Simulation summary

HSE predicts that a Fe-on-Mg substitution in MgO in Fm-3m (charge +2, spin 2, about D4h symmetry, nucleus: Mg with 6 O at 2.05 to 2.16 Å, 3.01 Å from the atom with the most spin, mean of 8 alike) (remark: the isotropic part lacks core polarization) has a ²⁵Mg isotropic hyperfine coupling constant of -0.17 MHz and an anisotropic ²⁵Mg hyperfine coupling constant b (A∥ = a + 2b) of -0.18 MHz. HSE predicts that a Ca-on-Al substitution adjacent to a Mg-on-Al substitution in alpha-Al2O3 (charge -1, spin 1/2, about C1 symmetry, nucleus: Mg with 6 O at 1.91 to 2.21 Å, part of the defect, 1.99 Å from the atom with the most spin) (remark: the isotropic part lacks core polarization) has a ²⁵Mg isotropic hyperfine coupling constant of 3.58 MHz and an anisotropic ²⁵Mg hyperfine coupling constant b (A∥ = a + 2b) of 0.15 MHz.